r2SCAN gives the Mössbauer signal from 197Au nuclei in AuCuCaSr (space group Amm2) a quadrupole splitting ΔEQ of Au of 2.22 mm/s, an Au-site Vzz of 20.9 ×10²¹ V/m² and an EFG asymmetry parameter η at the Au site of 0.06.
r2SCAN predicts that wolframite TaInO4 (space group P2/c) has a hole effective mass including the polaron correction of 6.1 mₑ.
r²SCAN+SOC gives FeOF (space group Pmn21) a local orbital moment on Fe for spin quantisation along the a axis of 0.015 μ_B, a local orbital moment on O for spin quantisation along the a axis of -0.002 μ_B, an orbital magnetic moment of iron with spins along the b axis of 0.016 μ_B and an orbital magnetic moment of oxygen with spins along the b axis of 0.002 μ_B.
r²SCAN+rVV10 predicts that Fm-3m TaN(100) on Fdd2 Ba3P4(100) has an interface dipole Δ of 0.30 eV.